First-principles data

## La2PtIn8 (space group P4/mmm)
DFT (r2SCAN) results
position of the reflectivity dip: 740 nm
reflectance at the dip: 64 %

## AgCuSrSi₂ (space group I4̄m2)
DFT (r2SCAN) results
position of the reflectivity dip: 540 nm
reflectance at the dip: 37 %

## Zn₅NiHf (space group P4/mmm)
DFT (r2SCAN) results
position of the reflectivity dip: 620 nm
reflectance at the dip: 50 %

## Mg6PtAg5 (space group Cmmm)
DFT (r2SCAN) results
position of the reflectivity dip: 580 nm
reflectance at the dip: 72 %

## Zn₂AgCu (space group P4/mmm)
DFT (r2SCAN) results
position of the reflectivity dip: 440 nm
reflectance at the dip: 51 %

## Al₅Ba₃ (space group P6₃/mmc)
DFT (r2SCAN) results
position of the reflectivity dip: 520 nm
reflectance at the dip: 50 %

## RhVTaTi (space group P4mm)
DFT (r2SCAN) results
position of the reflectivity dip: 410 nm
reflectance at the dip: 48 %

## Ba₄PAt₃ (space group Cmmm)
r²SCAN+rVV10 results
position of the reflectivity dip: 660 nm
reflectance at the dip: 6 %

## BaAu4In2 (space group I4/mcm)
DFT (r2SCAN) results
position of the reflectivity dip: 700 nm
reflectance at the dip: 55 %

## SnLa₅Sb₄ (space group I4/m)
r²SCAN+rVV10 results
position of the reflectivity dip: 550 nm
reflectance at the dip: 32 %

## ZrCoPtIn (space group F-43m)
DFT (r2SCAN) results
position of the reflectivity dip: 650 nm
reflectance at the dip: 46 %

## Zr5NbRu6 (space group Immm)
DFT (r2SCAN) results
position of the reflectivity dip: 530 nm
reflectance at the dip: 51 %

## Ca2Pt6Ge3 (space group P-62m)
DFT (r2SCAN) results
position of the reflectivity dip: 580 nm
reflectance at the dip: 46 %

## Zn₂PtMg (space group Pmmn)
DFT (r2SCAN) results
position of the reflectivity dip: 440 nm
reflectance at the dip: 40 %

## AlAu₄Mg₂Y (space group R3̄m)
DFT (r2SCAN) results
position of the reflectivity dip: 510 nm
reflectance at the dip: 64 %

## Bi₃Pd₄Ba₂As (space group P4̄m2)
r²SCAN+rVV10 results
position of the reflectivity dip: 480 nm
reflectance at the dip: 26 %

## BaSrMg2Ge2 (space group P4mm)
DFT (r2SCAN) results
position of the reflectivity dip: 410 nm
reflectance at the dip: 45 %

## potassium-intercalated graphite (KC₈)
DFT (r2SCAN) results
position of the reflectivity dip: 460 nm
reflectance at the dip: 1 %

## PdAl2 (space group I4/mmm)
DFT (r2SCAN) results
position of the reflectivity dip: 560 nm
reflectance at the dip: 50 %

## AlPt₄La₂Ge₃ (space group P4̄m2)
DFT (r2SCAN) results
position of the reflectivity dip: 530 nm
reflectance at the dip: 40 %

## NbHf₃N (space group Pm3̄m)
DFT (r2SCAN) results
position of the reflectivity dip: 420 nm
reflectance at the dip: 46 %

## Bi₄Ni₃La₃ (space group I4̄3d)
DFT (r2SCAN) results
position of the reflectivity dip: 410 nm
reflectance at the dip: 42 %

## Al₃Ru₄Si (space group P4/mmm)
DFT (r2SCAN) results
position of the reflectivity dip: 590 nm
reflectance at the dip: 22 %

## SnGa₃Ag₄Ca₂ (space group P4̄m2)
DFT (r2SCAN) results
position of the reflectivity dip: 410 nm
reflectance at the dip: 45 %